Computed values

PET-OMAD-S (machine-learned potential) gives ZrSnPtSe$_{3}$Te$_{3}$ (space group Cm, #8) (remark: doubtful: it includes the strain energy of another functional's geometry) an energy of mixing from ZrPt2Se3Te3 and ZrSn2Se3Te3 in the P3m1 structure of 1.728 meV/atom.